Q: What does HSE06 give for N substituting for O near the a-SiO<sub>2</sub>/a-InGaZnO<sub>4</sub> interface (interface 1, depth 0.8 Å into a-InGaZnO<sub>4</sub>, CN(Ga) = 1, CN(In) = 1, CN(Si) = 1) (remark: one site in one model; shallow levels aren't counted; includes a wider rearrangement of the stack; a more oxidized form may be more stable)?
A: The q(E<sub>F</sub> = E<sub>VBM</sub>), a-InGaZnO<sub>4</sub> is 5 e and the equilibrium defect charge in the n-type limit, E<sub>F</sub> = E<sub>C</sub> of amorphous InGaZnO<sub>4</sub> is -1 e.